DFT results

orthorhombic ZrMoS₄ (space group Pmmn) was studied in HSE06+D3(BJ), where its bulk modulus equals 59 GPa. Within HSE06+BSE, ThCl4 (space group I41/amd) (remark: doubtful) is found to have a binding energy of the lowest direct exciton of 0.930 eV, an energy of the lowest bright exciton of 4.574 eV and a refractive index at 589 nm with excitons of 2.037. PtSnSeS2 (space group C2/m) (-0.75% biaxial strain in the (010) plane) was studied in DFT-HSE06, where its calculated smallest direct gap equals 2.006 eV. Within DFT-r2SCAN, tetragonal AuIn (space group I4₁/amd) (remark: doubtful) is found to have a mean Fermi velocity of 10.66 10⁵ m/s. Within MACE-MPA-0 (machine-learned potential), tetragonal Hf₂CuGe (space group P4/mmm) is found to have a formation energy of -0.3 eV per atom. trigonal HfSn₄S₆Se₄ (space group P3m1) (-1.5% biaxial strain in the (0001) plane) was studied in HSE06+D3(BJ), where its calculated smallest direct gap equals 1.828 eV. tetragonal CdCuZn₂ (space group P4/mmm) was studied in DFT-HSE06, where its calculated band gap equals 0.0 eV. monoclinic NiC₂N₂SeS (space group Cm) was studied in BEEF-vdW (remark: doubtful), where its mean electron effective mass equals 1.61 electron masses. tetragonal Mg₃Cd₃Zn₄Sn₂ (space group I4/mmm) was studied in DFT-PBEsol, where its density of states within about 0.4 eV of the Fermi level equals 0.338 states/eV per atom and its highest zone-centre vibration of the computed cell equals 219.3 cm⁻¹. Within DFT-PBEsol, orthorhombic ordered PdSi₀.₂₅Ge₀.₇₅ (space group Pmm2) is found to have a lowest optical phonon at the zone centre (negative if imaginary) of -58.19 cm⁻¹. tetragonal MgLa₂Y (space group P4/mmm) was studied in optB88-vdW, where its density of states within about 0.2 eV of the Fermi level equals 1.258 states/eV per atom and its mean Fermi velocity equals 2.786 10⁵ m/s. anatase-type TaNO (-1.5% biaxial strain in the (001) plane) was studied in HSE06+BSE, where its refractive index at 589 nm with excitons equals 2.788.